monoclinic zirconium dioxide (space group P2₁/c), F_O-Fᵢ, charge -1, spin 1/2, on the O site with 3 Zr at a mean 2.09 Å, about C1 symmetry, nucleus: Zr with 7 O at 2.05 to 2.21 Å, 4.08 Å from the atom with the most spin by DD-PBE0 on HSE06 geometries (remark: not checked against measurements) → CQ(⁹¹Zr) -22.9 MHz
non-crystalline In–Ga–Zn oxide with [In]:[Ga]:[Zn] = 4:1:1, In atom (bonded to 6 O; 2.68 Å from the defect) at interstitial H (charge +1; as a hydroxyl; nearest metals In at 2.7 Å, Zn at 2.7 Å, Zn at 2.8 Å, In at 2.8 Å and In at 2.9 Å) by HSE06 on r2SCAN geometries (remark: such values missed their lab check, which had only other elements; a learned potential made the glass) → C_Q (e²qQ/h) of ¹¹⁵In -170 MHz
Mo(NH₃)P(PF₃)₂* → MoP(PF₃)₂* + NH₃* on the Mo/N-terminated β-Mo₂N(001) surface by optB88-vdW//rev-vdW-DF2 (remark: this method puts whole depositions too far uphill; the program warned about an electronic state) → reaction energy for separately adsorbed reactants and products 0.24 eV
insertion channel of the gas-phase SiHCl + SiF₄ reaction leading to SiHClFSiF₃ by PBE0-D3(BJ)//ωB97X-D3(BJ) (remark: the same calculation in ωB97M-V missed its lab check on activation energies) → activation enthalpy at 298 K relative to the separated reactants on the singlet surface 21.9 kJ mol⁻¹
the reaction C2H5* → C2H4* + H* on Rh(100) by RPBE//rev-vdW-DF2 (remark: not checked against measurements) → reaction energy for separately adsorbed reactants and products -0.30 eV
alpha-Al2O3 (space group R-3c), Re on Al's site, charge +1, spin 3/2, about C3 symmetry, nucleus: O with 3 Al at 1.86 to 2.01 Å and 1 Re at 1.98 Å, 1.98 Å from the atom with the most spin, mean of 3 alike by PBEsol on HSE06 geometries → isotropic hyperfine parameter a for ¹⁷O -0.53 MHz, uniaxial hyperfine constant b of the oxygen-17 nucleus (A∥ = a + 2b) 3.34 MHz, net spin within the atom's Voronoi cell 0.148 electrons
beta-silicon nitride, Re_Si center, charge +1, spin 1, about Cs symmetry, nucleus: Si with 4 N at 1.71 to 1.75 Å, 3.15 Å from the atom with the most spin by DD-PBE0 on HSE06 geometries (remark: the isotropic part lacks core polarization) → isotropic part of the ²⁹Si hyperfine tensor -9.80 MHz, ²⁹Si anisotropic HFCC A_aniso (A∥ = A_iso + 2A_aniso) -1.26 MHz
the aqueous cleavage of the Ta-O bond of TaO(OH)2-OTaO(OH)2 (a cluster model of Ta2O5) by water, no further explicit waters, etchant at 1 mol/L, hydrolysis by ωB97M-V/C-PCM//B3LYP-D4 (remark: this method missed its lab check; the change with temperature is unreliable; the metal has fewer neighbors than in many solids, so may react far more easily than its film; the metal may hold too few waters; ωB97M-V's barriers on metals are below measured ones; forms with a further bridge, which can be much lower, were left out) → log10 of the reaction rate per bond in 1/s from the Eyring equation for pure water at 80 °C 4.6, log10 of the reaction rate per bond in 1/s from the Eyring equation for pure water at 160 °C 6.1
AlAs (space group F-43m), recoiling As atom, bonded to 4 Al, 144-atom cell at 0 K, kicked along [0.17 -1 0.01], 48° from pointing at a bonded neighbour, on a line that passes 1.6 Å from the Al atom 4.4 Å ahead, one trajectory after a recoil of 17.2 eV by r2SCAN molecular dynamics → recoil atom displacement after 677.84 fs 4.66 Å
otherwise hydrogen-terminated Si(001)-2×1 surface, reaction CH3* + H* → CH4(g) (recombinative desorption) at facing atoms of two dimer rows (Si-CH3 and Si-H), computational cell spanning 2.36 nm^2 by transition-state theory on RPBE//r2SCAN+rVV10 (remark: r2SCAN+rVV10 missed its lab check on barriers) → lg(k/s⁻¹) for passage through the transition state at 400 °C -8.2, lg(k/s⁻¹) for passage through the transition state at 600 °C -3.4, lg(k/s⁻¹) for passage through the transition state at 800 °C -0.4, lg(k/s⁻¹) for passage through the transition state at 1000 °C 1.7
clean InAs(110), C atom (in CH3; bonded to 3 H, and to In of the surface) of the adsorbed product of the step InMe3 → InMe2* + Me*, surface concentration Γ = 0.64 nm⁻² by r2SCAN on r2SCAN+rVV10 geometries (remark: the product may have lower forms) → net Bader charge of the carbon atom in the ground state -0.42 e, q_Bader(C) with the core hole (hole charge included) -1.20 e, core-hole-induced increase in the adsorbate's Bader electron count (overestimates CT) 0.42
dissociation of adsorbed (CH₃)₃CNH₂ to adsorbed CH₃C(CH₂)(CH₃)NH₂ and H on Mo(110) with 2.3 preadsorbed acetylacetonate ligands per nm², 1.75 nm² cell, acac: acetylacetonate by RPBE//rev-vdW-DF2 (remark: the layer has a lower arrangement that the search missed; the reactant is unbound in this method, so this means little) → intrinsic activation energy of the surface step, from the adsorbed reactant 1.07 eV
silicon carbodiimide nitride (Si₂CN₄) (space group Aea2), Ti_C center, Δμi = 0 for all elements, relative to the elemental phases by r2SCAN with HSE06 band edges (remark: not converged with the cell's size; not checked against measurements) → formation energy with the Fermi level at midgap -0.17 eV, equilibrium charge state for a mid-gap Fermi level 0.00 e
oxidative attack of H₂O₂ on the Ge–Si bond of the GeHF₂–SiH₃ cluster model of SiGe in water, stepwise oxidation mechanism, 3 additional explicit waters, etchant concentration 1 mol/L by PBE0-D3(BJ)/SMD//B3LYP-D4 (remark: this method missed its lab check) → Gibbs energy of the third transition state relative to the separated reactants (Ge-O forms, O-O breaks and 2 H transfers, 25 °C) 71.1 kJ/mol
monolayer CuYP₂Se₆ in the CuInP₂S₆ structure, in a form with the mobile ion in the middle plane, moved towards the phosphorus, on the polar form's lattice by LDA (remark: not checked against measurements) → relative energy with respect to the polar structure 19.17 meV per 10-atom cell
cobalt (Co) (space group Fm3̄m), suspended (110)-oriented film, 1.84 nm in thickness,, decomposed using atomic-sphere projections, conduction along [11̄0] at 300 K, film of 15 atomic planes by PBEsol (remark: a lower magnetic state may have been missed) → relative contribution of atomic layer 1 from the top to the ballistic conductance 6.5 %, relative contribution of atomic layer 2 from the top to the ballistic conductance 5.9 %, relative contribution of atomic layer 3 from the top to the ballistic conductance 7.1 %, relative contribution of atomic layer 4 from the top to the ballistic conductance 6.3 %, relative contribution of atomic layer 5 from the top to the ballistic conductance 6.8 %, relative contribution of atomic layer 6 from the top to the ballistic conductance 6.9 %
gallium(III) nitride (GaN), Ni_Ga center, q = -1, S = 2/2, n_def = 1×10²⁰ cm⁻³, without phonon–carrier scattering, orientational average by r2SCAN + T-matrix and Boltzmann transport (remark: this method missed its lab check on dopants that give free carriers; the defect's scattering is probably a little low; leaves out scattering by the defect's spin or reorientation) → phonon thermal conductivity at 200 K 185 W m-1 K-1, phonon thermal conductivity at 400 K 104 W m-1 K-1, phonon thermal conductivity at 600 K 74.5 W m-1 K-1
the aqueous oxidation of the Si-Si bond of SiF-Si at a corner of a ten-atom cage cut from silicon and capped with H, as on a (111) face (a cluster model of silicon) by H2SO5, 3 further explicit waters, etchant at 1 mol/L, its parts already together, one-step oxidation by PBE0-D3(BJ)/SMD//B3LYP-D4 (remark: this method missed its lab check; the change with temperature is unreliable) → decadic logarithm of the Eyring–Polanyi rate per bond in s⁻¹ at 80 °C with the pre-formed etchant complex at 1 mol dm⁻³ -3.8, decadic logarithm of the Eyring–Polanyi rate per bond in s⁻¹ at 130 °C with the pre-formed etchant complex at 1 mol dm⁻³ -3.0
quartz (silicon dioxide) (space group P3₂21), Al_Si-As_Si, μ_tot(q = -1) = 1 μB, μ_tot(q = -2) = 0 μB by DD-r2SCAN (remark: one charge is never the lowest (negative U); the pair isn't bound at some charges; such values missed their lab check) → vertical optical emission energy, conduction band to defect, charge -1 before capture 1.23 eV, vertical photoionization energy for electron emission from charge state -2 5.05 eV, Eem for hole capture at q = -2 (vertical, if radiative) 5.53 eV, E_abs for hole photoemission to the valence band from q = -1 (vertical) 9.35 eV
zinc-blende Si₀.₅Ge₀.₅ (space group F4̄3m), Ga_Si-Oᵢ, an ordered alloy, charge -1, Cs symmetry, local vibrational mode: the highest of 3, mainly a stretch of Si-O by r2SCAN → harm. freq. 1005 cm^-1, harmonic wavenumber for a supercell of 64 lattice sites with single-k-point sampling 1011 cm^-1, harmonic frequency ω with the defect oxygen atom labeled as ¹⁸O instead of ¹⁶O 962 cm^-1, harmonic frequency with one ²⁸Si atom 1.61 Å from the defect's O replaced by ³⁰Si 997 cm^-1
Ir(111), with a quarter layer of O in fcc hollows (2×2), C atom (bonded to H and 2 C, and to O of the surface) of intact adsorbed CpH, coverage 0.98 per nm² by r2SCAN+rVV10 (remark: a bond of the surface opens) → r(C-H) 1.09 Å, length of the shortest carbon–carbon bond 1.54 Å, d_max(C–C) 1.55 Å, C–O(surf) bond length 1.43 Å, height h above the top non-H atom of the adsorbate-free slab 1.4 Å
fluorinated m-HfO₂(1̄11) (18.3 F nm⁻²) after 4.6 nm⁻² O → 2 F exchanges, one impact of a neutral 25 eV Ar atom, θi = 0°, aimed at a spot 0.1 Å from the highest-lying Hf atom, trajectory line 1.35 Å from F lying 1.2 Å above the top and 1.67 Å from F lying 1.0 Å above the top, T = 0 K, evaluated at the force maximum on the projectile by r2SCAN molecular dynamics (remark: one trajectory, not a mean) → force on the bombarding species 51.8 eV/Å, distance between the projectile and the nearest Hf atom 1.67 Å, projectile depth below the topmost host atom (negative if above) -1.62 Å
non-crystalline In-Zn oxide of metal composition In:Zn = 1:1, O atom (bonded to 2 In and 2 Zn at 1.92 to 2.24 Å), non-defective cell, melt-quench realization 5 by r2SCAN (remark: such values missed their lab check; a learned potential made the glass) → ¹⁷O NMR quadrupolar coupling parameter C_Q -1.18 MHz, asymmetry parameter of the nuclear quadrupole interaction 0.80
monoclinic gallium(III) oxide, P_O center, on O bonded to 3 Ga at 1.91 Å on average, magnetization 1 μB per cell at charge 0 and 0 μB per cell at charge -1 by HSE06 + one-dimensional multiphonon theory (remark: one charge is never the lowest (negative U); the host also self-traps holes; from an extrapolated curve; other routes probably dominate; such values missed their lab check badly, and real capture can be far faster) → direct multiphonon-emission cross section for valence-band hole capture at 300 K, q = -1 1.6e-20 cm², direct multiphonon-emission cross section for valence-band hole capture at 150 K, q = -1 2e-21 cm², direct multiphonon-emission cross section for valence-band hole capture at 450 K, q = -1 1.6e-19 cm², Cp (300 K, direct multiphonon capture, defect charge q = -1 before capture) 9.7e-14 cm³/s, local Arrhenius activation energy of the cross-section for capturing a hole at charge -1, near 300 K 0.13 eV
reactant-side complex (gas-phase ligand exchange, Nb(CH₃)₃Cl₂ + SiH₃N(CH₃)₂ → Nb(N(CH₃)₂)(CH₃)₃Cl + SiH₃Cl), spin-zero state by PBE0-D3(BJ)//ωB97X-D3(BJ) (remark: not checked against measurements) → ΔH(298 K) relative to separated reactants -6.2 kJ mol⁻¹
H interstitial near the Ge(001) interface with Al₂O₃, 7.0 Å deep on the Ge side of interface 2, lower Ge(001)/Al₂O₃, 2 Ge bonds at q = +1, 1 Ge bonds at q = -1 by TASK (remark: one site in one model; the same calculation in HSE06 missed its lab check) → defect effective U parameter centered on charge state 0 -0.39 eV
reaction Al(Me-amd)(CH3)2* → Al(Me-amd)(CH3)* + CH3* on Al/Cu-terminated η2-CuAl(001) (axes b < c < a), Me-amd: N,N'-dimethylacetamidinate by harmonic transition-state theory on optB88-vdW//rev-vdW-DF2 (remark: the same calculation in rev-vdW-DF2 missed its lab check on barriers) → decadic logarithm of the forward rate coefficient in s⁻¹ at 200 °C 8.1, decadic logarithm of the forward rate coefficient in s⁻¹ at 300 °C 9.1, decadic logarithm of the forward rate coefficient in s⁻¹ at 400 °C 9.8, log10 kb (s⁻¹ per site, unit coverages) at 300 °C 2.0, log10 of the reactive sticking coefficient at 300 °C 0.0
gas-phase oxidative addition Ir(EtCp)(CO) + SiH2Cl2 → Ir(SiH2Cl)(EtCp)Cl(CO) by ωB97M-V//ωB97X-D3(BJ) (remark: this method missed its lab check on activation energies; a lower saddle may exist; strong spin-orbit coupling is left out) → ΔH‡(298 K) relative to separated reactants on the triplet surface 13.3 kJ mol⁻¹
wurtzite AlN (space group P63mc), Si on Al's site next to a vacancy of N, net spin 1 μB at charge -1 and 0 μB at charge -2, in a metastable form at charge -1 by HISS (remark: one charge is never the lowest (negative U); this method missed its lab check) → ε(2-/1-) − Ev 5.08 eV, Ec − ε(2-/1-) 1.54 eV
a-MgSiO₃, one Ne atom, at one cell's bottleneck, in a ring of 3 Mg, 3 Si and 6 O atoms, centred 1.6 Å from the nearest atom of the undisturbed glass, closest contact Ne to Mg 2.13 Å by r2SCAN+rVV10 (remark: not checked against measurements; a learned potential made the glass) → gas permeation barrier, taken as the maximum insertion energy along the easiest path through the glass with respect to the free gas 1.90 eV, energy barrier for diffusion along the easiest path through the glass (highest point minus lowest-energy site) 2.04 eV, ZPE correction to the permeation barrier 0.04 eV
Ge dangling bond with three Ge back-bonds in the near-interface region of Ge(001) covered by SiO₂, 1.1 Å into the Ge from interface 2, total charge 0, reaction: Ge• + H2O → Ge-OH + H by RPBE + transition-state theory with a kT/h prefactor (remark: one path at one site in one model; the released atom ends up bonded, not free; a higher saddle may be missing; not checked against measurements) → log10 kf (kf in s⁻¹, ZPE-corrected) at 125 °C -11.0, log10 kf (kf in s⁻¹, ZPE-corrected) at 400 °C -1.0, log10 of the reverse-reaction rate per second with zero-point vibrational energy correction, 125 °C 5.2, log10 of the reverse-reaction rate per second with zero-point vibrational energy correction, 400 °C 8.6
product complex of the gas-phase ligand exchange Sc(N(CH3)2)3 + AlCl3 → Sc(N(CH3)2)2Cl + Al(N(CH3)2)Cl2, spin-zero state by PW6B95-D3(BJ)//ωB97X-D3(BJ) (remark: not checked against measurements) → ΔH(298 K) relative to separated reactants -350.4 kJ mol⁻¹